Computed values

LAK on r2SCAN geometries run on amorphous-phase InGaZnO4, Zn atom (with a share of the trapped electrons; neighbours O at 1.96, 1.98 and 2.18 Å; nearest metal In at 2.78 Å; 4.15 Å from the defect) at interstitial H (charge -1; as a hydroxyl; nearest metals Zn at 2.4 Å, Ga at 2.5 Å, Ga at 2.7 Å, Zn at 2.9 Å and Zn at 2.9 Å) (remark: such values missed their lab check; a learned potential made the glass; it may ionize in a larger cell; metals trap two of the electrons, and in HSE06 such forms are almost never as stable as charge +1) finished: ⁶⁷Zn NQCC (C_Q) = 24.1 MHz, quadrupolar asymmetry parameter η_Q = 0.45